Simulation summary

ScInHfSe4 (space group P21/m) | r2SCAN+rVV10 | calculated density 6.05 g/cm^3 | energy of cohesion 4.90 eV/atom
K2SrTa2O7 (space group I4/mmm) | DFT (r2SCAN) | calculated density 6.16 g/cm^3 | signed distance to the hull of all other phases (positive above) -44 meV atom⁻¹ | energy of cohesion 6.28 eV/atom
Mg29Hf6BiN4 (space group P2/m) | DFT (r2SCAN) | calculated density 4.11 g/cm^3 | signed distance to the hull of all other phases (positive above) 32 meV atom⁻¹ | energy of cohesion 3.12 eV/atom | DOS(E_F) 0.35 per eV per atom
ZnTiO3 (space group Imma) | DFT (r2SCAN) | calculated density 4.82 g/cm^3 | signed distance to the hull of all other phases (positive above) 10 meV atom⁻¹ | energy of cohesion 5.59 eV/atom [experimental value: ZnTiO3 (R-3): density 5.16 g/cm³]
LiSrBeO(BO3) (space group P31c) | DFT (r2SCAN) | calculated density 3.42 g/cm^3 | signed distance to the hull of all other phases (positive above) 74 meV atom⁻¹ | energy of cohesion 5.88 eV/atom
hexagonal titanium diboride | revTPSS | calculated density 4.58 g/cm^3 | DOS(E_F) 0.12 per eV per atom [experimental value: density 4.5 g/cm³ (whisker)]
defect chalcopyrite zinc gallium telluride (space group I-4) | r2SCAN+rVV10 | calculated density 5.64 g/cm^3 | energy of cohesion 2.98 eV/atom [experimental value: density 5.67 g/cm³ (defect chalcopyrite, structure type marked uncertain)]
Hf3Tl2CN (space group P21/m) | DFT (r2SCAN) | calculated density 13.29 g/cm^3 | energy of cohesion 5.97 eV/atom | DOS(E_F) 0.267 per eV per atom
Sr3MgOs2Si3 (space group P4/nmm) | DFT-PBEsol | calculated density 6.01 g/cm^3 | signed distance to the hull of all other phases (positive above) 17 meV atom⁻¹ | DOS(E_F) 0.26 per eV per atom
YHf2N2 (space group R-3m) | DFT (r2SCAN) | calculated density 10.41 g/cm^3 | signed distance to the hull of all other phases (positive above) 24 meV atom⁻¹ | energy of cohesion 6.87 eV/atom | DOS(E_F) 0.37 per eV per atom
Nb7V8AsO32 (space group P1) | r2SCAN+U | calculated density 5.35 g/cm^3 | signed distance to the hull of all other phases (positive above) 42 meV atom⁻¹
molybdenum(VI) oxide (MoO3) (space group R-3) | r2SCAN+U | calculated density 4.42 g/cm^3 | signed distance to the hull of all other phases (positive above) 6 meV atom⁻¹ [experimental value: MoO3 (molybdite, Pnma): density 4.709 g/cm³ (X-ray density)]
lithium zirconate (Li2ZrO3) (space group C2/c) | DFT (r2SCAN) | calculated density 4.11 g/cm^3 | signed distance to the hull of all other phases (positive above) 34 meV atom⁻¹ | energy of cohesion 5.82 eV/atom [experimental value: Li2ZrO3 (Cc): density 4.09 g/cm³ (directly measured, not X-ray density)]
Nd2Sc13Hf15N30 (space group C2/m) | DFT (r2SCAN) | calculated density 9.31 g/cm^3 | signed distance to the hull of all other phases (positive above) 19 meV atom⁻¹ | DOS(E_F) 0.23 per eV per atom
Bi2(SeO3)2(SeO4) (space group C2/c) | DFT (r2SCAN) | calculated density 6.00 g/cm^3 | signed distance to the hull of all other phases (positive above) -21 meV atom⁻¹ | energy of cohesion 3.69 eV/atom
EuPd15Se32 (space group P1) | r2SCAN+rVV10 | calculated density 6.62 g/cm^3 | signed distance to the hull of all other phases (positive above) 43 meV atom⁻¹ | energy of cohesion 3.60 eV/atom